Within r2SCAN, an In atom (bonded to 5 O; 3.95 Å from the defect) at interstitial H (charge -1; as H on metal; nearest metals In at 1.9 Å, In at 2.1 Å, In at 2.8 Å, In at 2.8 Å and Zn at 2.9 Å) in InGaZnO4 (amorphous, low density, 4.75 g/cm³) (remark: such values missed their lab check, which had only other elements; a learned potential made the glass; the structure isn't a minimum in HSE06; usually not the lowest form at this charge) is found to have a quadrupole coupling constant C_Q of ¹¹⁵In of 215 MHz and a η (EFG) of 0.62.